Calculated properties

MACE-MPA-0 (machine-learned potential) run on TaTiN2 (P-6m2) finished: G_Hill = 126.5 GPa, E_VRH = 333.9 GPa, elastic stiffness constant C11 = 606.5 GPa, elastic stiffness constant C12 = 208.4 GPa, elastic stiffness constant C13 = 121.3 GPa, elastic stiffness constant C33 = 667.4 GPa
PBE run on CdZnSe2 (R3m, No. 160) finished: bulk modulus = 49 GPa